BLYP run on Nb3MoRu2, (010) film, about 13 Å thick ({110} on the underlying cubic axes), with Rh for the outermost Ru finished: density of states within about 0.2 eV of the Fermi level = 0.773 states/eV per atom
HSE06 run on BaSr2Pd2 [Cmc21], (110) surface, 13.2 Å film finished: density of states within about 0.2 eV of the Fermi level = 0.418 states/eV per atom